How well do first-principles methods describe Ba2Mo15Se19 (R-3c)?

Band gap. Calculations give 0.00 eV with DFT-r2SCAN and 0.00 eV with DFT-HSE06. In the lab it is 0 eV (rhombohedral In2Mo15Se19 type, a metal, no gap).